Calculated properties

- zinc blende Al0.75Sc0.25N with Mg on 8.33% of the cation sites and Si on 8.33% of the cation sites, stress-free, one quasi-random Al28Sc12Si4Mg4N48 cell: r2SCAN+rVV10 mean net Bader charge of Al 2.48 e, mean net Bader charge of Sc 1.86 e, mean net Bader charge of Mg 1.69 e, mean net Bader charge of Si 3.12 e, mean net Bader charge of N -2.31 e
- F-covered amorphous Al$_{2}$O$_{3}$ (7.2 F atoms/nm²), ligand transfer F* + AlCl3 → Cl* + AlFCl2, which hands Cl to a top Al atom (originally bonded to 2 O and 2 F), lateral cell area of 1.11 nm²: r2SCAN+rVV10 (remark: not checked against measurements; one patch of a glass that a learned potential made; the surface is metastable, as it has a lower form) reactant adsorption energy before reaction (negative means binding) -2.01 eV, reaction energy ΔE = E(separated products) − E(separated reactants) 0.00 eV, reaction energy before product desorption, relative to the separated reactants -1.83 eV, energy change on desorption of the gaseous product 1.83 eV
- amorphous In-Zn-O with In:Zn = 1:2, O atom (bonded to 1 In and 3 Zn; 2.78 Å from the defect) at an O vacancy holding two H (charge 0; as two H on metals; the missing O was bonded to 2 In and 2 Zn; nearest metals Zn at 1.9 Å, In at 2.4 Å, Zn at 2.6 Å, In at 2.8 Å and Zn at 3.0 Å): LAK on r2SCAN geometries (remark: such values missed their lab check; a learned potential made the glass) ¹⁷O NMR quadrupolar coupling parameter C_Q 1.36 MHz
- 5-atom Zn cluster on the bare, p(2×2)-reconstructed Si(100) surface with buckled dimers, unreacted with the surface: r2SCAN+rVV10 (remark: this method missed its lab check) energy of the heaped or upright form relative to the flat-lying form 0.82 eV